Calculated properties

AMSET without the carriers' screening of phonons (r²SCAN's bands fitted to HSE06's, with spin-orbit coupling) run on Cd2TeSe [R3m] finished: μ_e (AMSET, 900 K) = 109 cm2/V·s, (S²σ)_max (n-type, T = 900 K, AMSET) = 4.9 μW/(cm K²), S (AMSET, n_e = 10¹⁹ cm⁻³, T = 900 K) = -183 μV/K, peak n-type ZT at 900 K with an assumed lattice thermal conductivity = 0.34, μ_e (AMSET, 900 K, second-best axis) = 111 cm2/V·s, intrinsic electron–polar-phonon scattering rate at 900 K = 106.4 per ps
HSE06, on the structure from r²SCAN+U run on trigonal Ba6Mo3O14 [P3, trigonal] finished: high-frequency dielectric constant = 3.53
PBE0 run on monoclinic Rb2BaO2 [P2_1/c, monoclinic] finished: net magnetic moment μ = 0.0 μ_B/atom
r2SCAN run on monoclinic LaCuS2 [P2_1/c, monoclinic], (11-1)-oriented surface finished: VBM depth below vacuum = 4.9 eV